Task: estimate the r2SCAN result for In₃GeO₆ (Cmc2₁, no. 36).
Answer: bulk modulus B 143 GPa

Task: estimate the r2SCAN0 result for cesium aluminate (Cmce, no. 64).
Answer: calculated energy band gap 6.69 eV

Task: estimate the r2SCAN result for vanadium monosulfide (P6₃/mmc, no. 194).
Answer: elastic shear modulus 66 GPa and tensile modulus 162 GPa

Q: What does r2SCAN give for ScRu₂Ga (Fm-3m, no. 225)?
A: The calculated energy band gap is 0.00 eV.